DFT results

alpha-Mg2GeO4; mBJ; computed band gap 5.74 eV; vs experiment: Mg2GeO4 (spinel, Fd-3m): optical gap 5.1 eV (film, spectroscopic ellipsometry)
Ni5Ru3 (Amm2); LDA; density of states within about 0.4 eV of the Fermi level 1.577 states/eV per atom
YRh2Sn intermetallic (P63/mmc), (10-10) surface, 7.7 Å film; r²SCAN+D3(BJ); work function 3.74 eV
titanium tantalum carbide (TiTaC2) (R-3m); GGA-PBEsol; lattice constant a 3.098 Å; lattice constant c 60.38 Å
yttrium nickel germanide (Y2NiGe6) (Amm2), (010) surface, 4.0 Å film; r²SCAN; work function 4.53 eV
AgZn4In (F-43m), neutral In-on-Zn antisite, 24-atom cell; HSE06 (remark: doubtful); density of states within about 0.4 eV of the Fermi level 0.282 states/eV per atom
SiO2 (P6322), Br(O) defect (site 1 of 2), 1 in 24; HSE06; computed widest gap near the Fermi level 3.875 eV; computed gap between filled and empty levels 1.881 eV; net spin moment of the cell 1 μB; largest spin moment on one atom 0.188 μB; vs experiment: undoped SiO2 (quartz, P3121): band gap 9.0 eV (approximate)
Ta5Mo4Co intermetallic (P4/mmm), (110) surface, 9.0 Å film; HSE06 (remark: doubtful: it includes the strain energy of another functional's geometry); surface energy 2.85 J/m²
ZrRu17 intermetallic (P-6m2), far pair; rev-vdW-DF2; density of states within about 0.4 eV of the Fermi level 0.898 states/eV per atom
hexagonal LiO (P63/mmc), Sc substituting for Li (site 1 of 2), 1 in 16; SCAN (remark: doubtful: it includes the strain energy of another functional's geometry); substitution energy -3.97 eV
titanium vanadium antimonide (TiV5Sb2) (P-4m2), Bi(Sb) defect, 1 in 8; GGA-PBEsol; substitution energy 1.34 eV
ZrMo2B4 (Immm); GGA-PBEsol; elastic Debye temperature 798.2 K